Formula  System  Theory  Remark  Result
gaseous SiMe3(NH2)  -  PBE0-D3(BJ)  -  molecular dipole moment 0.71 D; highest occupied molecular orbital (HOMO) energy -6.98 eV; theoretical E_gap (HOMO-LUMO) 6.68 eV; zero-point vibrational energy 358.1 kJ mol⁻¹; S°(298 K) 376 J/(mol K); harmonic wavenumber of the strongest infrared band 903 cm-1
the gas-phase dissociative ionization e⁻ + AlMe(NH3) → AlMe + NH3⁺ + 2 e⁻  -  r2SCAN-D4//ωB97X-D3(BJ)  not checked against measurements  thermochemical threshold Eth(0 K) 10.42 eV
aqueous reaction of H3PO4 with Si(NH2)2(OH)–NHSiH3 (a molecular model of silicon nitride) to cleave the Si–N linkage  with 3 extra explicit water molecules and 1 M etchant, via an associative route  PBE0-D3(BJ)/SMD//B3LYP-D4  this method missed its lab check  G(reactant complex) − G(separated reactants) at 25 °C -23.5 kJ mol⁻¹; G_rel of the 1st TS (Si–O formation with 3-fold H transfer, 25 °C, separated reactants as reference) -1.6 kJ mol⁻¹; relative Gibbs energy of intermediate 1 (adduct, 25 °C, separated reactants = 0) -45.3 kJ mol⁻¹; relative free energy of the second transition structure (H transfer) at 25 °C, with the sum of the isolated reactants set to zero -14.1 kJ mol⁻¹; Gibbs energy ΔG of the 2nd intermediate (addition complex) relative to the infinitely separated reactants at 25 °C -45.6 kJ mol⁻¹; relative Gibbs energy of TS3 (Si-N scission, 25 °C, separated reactants = 0) -29.3 kJ mol⁻¹
Ge in place of one Ru atom 1.3 Å below the Al-terminated RuAl(100) surface  -  RPBE on rescaled rev-vdW-DF2 geometries  the same calculation in rev-vdW-DF2 missed its lab check on pure metals; metastable, as the impurity lies lower away from the site  substitution energy of Ge for Ru relative to bulk Ge and bulk Ru 1.87 eV; solute segregation energy (zero at the corresponding site 4.3 Å deep, negative where this site is more stable) 0.93 eV